First-principles data

[HSE06-D3(BJ)//r2SCAN+rVV10] bare rutile-phase SnO2(110) slab, reaction Sn(acac)3* + Hacac(g) → Sn(acac)4* + H* (on O) at a top Sn atom (originally bonded to 5 O), 1.29 nm² cell (remark: not checked against measurements; a state may be metastable; crowded by its periodic images; sensitive to the slab's thickness): ΔE_uptake of the ligand = -1.48 eV
[DFT (r2SCAN)] amorphous In-Ga-Zn oxide (In:Ga:Zn = 3:1:1), O atom (neighbours Ga at 1.89 Å (which has 5 O), Ga at 1.93 Å (5 O), In at 2.33 Å (4 O), In at 2.35 Å (6 O); 3.44 Å from the defect) at an O vacancy (charge +1; the missing O was bonded to 4 In; nearest metals In at 2.2 Å, In at 2.2 Å, In at 2.3 Å, In at 2.3 Å and Ga at 3.8 Å) (remark: not checked against measurements; a learned potential made the glass; it may ionize in a larger cell; this form is never the stable one in HSE06): oxygen-17 isotropic hyperfine coupling (HFC) = -37.1 MHz, oxygen-17 principal hyperfine parameter A of smallest magnitude = -30.4 MHz, principal ¹⁷O hyperfine coupling constant of intermediate magnitude = -30.5 MHz, largest-magnitude ¹⁷O A-tensor principal component = -50.4 MHz
[scalar-relativistic LDA] pair of neutral Be and Pt atoms in vacuum, lowest electronic state found, spin-unrestricted (remark: unlike r2SCAN's): number of unpaired electrons (n_α − n_β) at r = 0.2 Å = 0.00, number of unpaired electrons (n_α − n_β) at r = 0.25 Å = 0.00
[B3LYP-D4/C-PCM with no outer waters] aqueous [In(C4H4O5)(H2O)3]⁺, octahedral, singlet, ligand bound by 1 alcohol OH and 2 carboxyl O, protonated at coordinated alcohol O; ligand, in any protonation state: L-malate: r(O–H) for the most positive H = 0.974 Å, vibrational zero-point energy = 425.3 kJ/mol, coordination number of the In center = 6